monoclinic BaIn₂As₂ (space group P2/m, no. 10) (temperature: 300, bands: hse06, carriers: electrons, doping: 18) was studied in AMSET without the carriers' screening of phonons (r2SCAN's bands fitted to HSE06's, with spin-orbit coupling), where its Seebeck coefficient with 10¹⁸ electrons per cm³ at 300 K by AMSET equals -227 μV/K, its peak power factor with electrons at 300 K by AMSET equals 4.3 μW/(cm K²), its peak power factor with electrons at 300 K by AMSET along the best axis equals 6.2 μW/(cm K²), its ratio of the best axis's peak power factor with electrons at 300 K by AMSET to the worst axis's at that doping equals 3.7 and its peak figure of merit with electrons at 300 K for an assumed lattice equals 0.12.